amorphous SiO₂ surface with an OH density of 4.1 nm⁻², bis(ethylcyclopentadienyl)ruthenium adsorbed on a full inhibitor layer of CF3COOH (bound by CF3COOH + OH* → C2O2F3* + H2O; 3.4 per nm²), 1.45 nm² surface unit cell by transition-state theory on rev-vdW-DF2//r²SCAN+rVV10 (remark: not checked against measurements; crowded by its periodic images; one patch of a glass that a learned potential made; the slab has a lower form; with estimated vibrations) → log10 of the molecular desorption rate constant in s⁻¹ at 150 °C 12.1
clean (110) facet of W, tetraisopropoxohafnium adsorbed on a full inhibitor layer of acetylacetone (enol) (bound by Hacac → C5H7O2* + ½ H2; 2.7 per nm²), less one molecule per cell,, 1.48 nm² surface unit cell by transition-state theory on rev-vdW-DF2//r²SCAN+rVV10 (remark: not checked against measurements; with estimated vibrations) → log10 of the molecular desorption rate constant in s⁻¹ at 150 °C 10.8
amorphous Si3N4 with 4.3 NH2 and 4.3 NH per nm², carrying the product of Ru(dmbd)(CO)3 → Ru(dmbd)(CO)2* + CO, H2 adsorbed, 1.16 nm² cell by transition-state theory on ωB97M-V//r²SCAN+rVV10 (remark: not checked against measurements; one patch of a glass that a learned potential made; the slab has a lower form) → log10 of the molecular desorption rate constant in s⁻¹ at 350 °C 13.0, log10 of the molecular desorption rate constant in s⁻¹ at 450 °C 13.0
amorphous Al₂O₃ surface with an OH density of 7.2 nm⁻², Mo(CO)6 adsorbed on a full inhibitor layer of hexafluoroacetylacetone (enol) (bound by Hhfac + OH* → C5HO2F6* + H2O; 2.7 per nm²), 1.11 nm² surface unit cell by transition-state theory on HSE06-D3(BJ)//r²SCAN+rVV10 (remark: not checked against measurements; one patch of a glass that a learned potential made; the slab has a lower form; with estimated vibrations) → log10 of the molecular desorption rate constant in s⁻¹ at 150 °C 12.5
bare TiN(100), tetrakis(dimethylamido)hafnium adsorbed on a full inhibitor layer of pyridine (bound by pyridine → C5H4N* + ½ H2; 4.5 per nm²), less one molecule per cell,, 1.78 nm² cell by transition-state theory on optB88-vdW//r²SCAN+rVV10 (remark: not checked against measurements; its electronic state is in doubt; with estimated vibrations) → log10 of the molecular desorption rate constant in s⁻¹ at 150 °C 10.0, log10 of the molecular desorption rate constant in s⁻¹ at 250 °C 11.8, log10 of the molecular desorption rate constant in s⁻¹ at 350 °C 12.9
clean (0001) facet of Ru, inhibitor layer of pyridine (bound by pyridine → pyridine*), surface cell area 1.57 nm², 0.6 molecules nm⁻² by transition-state theory on rev-vdW-DF2//r²SCAN+rVV10 (remark: r2SCAN+rVV10 missed its lab check on layers' densities and losses) → log10 of the molecular desorption rate constant in s⁻¹ at 150 °C -11.3, log10 of the molecular desorption rate constant in s⁻¹ at 250 °C -5.7, log10 of the molecular desorption rate constant in s⁻¹ at 350 °C -1.9, log10 of the molecular desorption rate constant in s⁻¹ at 450 °C 0.8
H-passivated Si(110) with a single H bonded to every outermost Si atom, butanethiol adsorbed, 1.25 nm² surface unit cell by transition-state theory on optB88-vdW//r²SCAN+rVV10 (remark: not checked against measurements) → log10 of the molecular desorption rate constant in s⁻¹ at 150 °C 11.5, log10 of the molecular desorption rate constant in s⁻¹ at 250 °C 12.5
OH-terminated a-HfO₂ (6.7 groups/nm²) with MoOCl₄ dissociatively chemisorbed as MoOCl₃* + Cl*, H2 adsorbed, 1.19 nm² surface unit cell by transition-state theory on HSE06-D3(BJ)//r²SCAN+rVV10 (remark: not checked against measurements; one patch of a glass that a learned potential made; the precursor's own reaction is doubtful; the reference surface relaxed to a lower form) → log10 of the molecular desorption rate constant in s⁻¹ at 150 °C 11.8, log10 of the molecular desorption rate constant in s⁻¹ at 250 °C 11.7, log10 of the molecular desorption rate constant in s⁻¹ at 350 °C 11.7, log10 of the molecular desorption rate constant in s⁻¹ at 450 °C 11.6